Simulation summary

compound & symmetry & theory & electron work function [eV] \\
\hline
Sc2Ir3Al9(110) slab & Cmcm & r²SCAN & 4.54 \\
Fe3SnGe(10-11) slab & R-3m & r²SCAN & 4.62 \\
SrCu2Al(10-14) slab & R-3m & r²SCAN & 3.17 \\
Al2TaS6(2-1-12) slab & P-31m & r²SCAN+D4 & 6.11 \\